First-principles data

We ran r2SCAN on W5NiIr4 (space group P4/mmm) and found that its Im ε_inter at ħω = 0.5 eV is 51, its Im ε_inter at ħω = 0.75 eV is 42, its Im ε_inter at ħω = 1 eV is 33, its Im ε_inter at ħω = 1.25 eV is 32, its Im ε_inter at ħω = 1.5 eV is 29 and its Im ε_inter at ħω = 2 eV is 29.

When Pt2CuGe (space group Cmcm, #63) is calculated with r2SCAN, the single-crystal elastic constant C11 is 205 GPa, the single-crystal elastic constant C12 is 178 GPa, the single-crystal elastic constant C13 is 126 GPa, the single-crystal elastic constant C22 is 250 GPa, the single-crystal elastic constant C23 is 142 GPa and the single-crystal elastic constant C33 is 376 GPa.

We ran r2SCAN on SrGdAgS3 (space group C2/m) and found that its separation of the two highest valence bands in the VBM spin channel is 0.52 eV.

When CaPbSe2 (space group P4/mmm) is calculated with r²SCAN+rVV10, the theoretical energy gap is 0.90 eV.